First-principles data

r2SCAN predicts that Ti4WAl3 [P4/mmm] has a titanium 3d density of states at the Fermi energy per eV per titanium atom of 1.34, a tungsten 5d density of states at the Fermi energy per eV per tungsten atom of 0.31 and an aluminum 3p density of states at the Fermi energy per eV per aluminum atom of 0.13.
r2SCAN gives Ba₂Cu₃ [R3̄m] a barium 5d density of states at the Fermi energy per eV per barium atom of 0.71 and a copper 3d density of states at the Fermi energy per eV per copper atom of 0.048.
r2SCAN predicts that La2Pd3Ga4Ge [P-4m2] has a germanium 4p density of states at the Fermi energy per eV per germanium atom of 0.24.
r2SCAN predicts that SmPt₂Si₂ [P4/nmm] has a samarium 5d density of states at the Fermi energy per eV per samarium atom of 0.68, a platinum 5d density of states at the Fermi energy per eV per platinum atom of 0.32 and a silicon 3p density of states at the Fermi energy per eV per silicon atom of 0.33.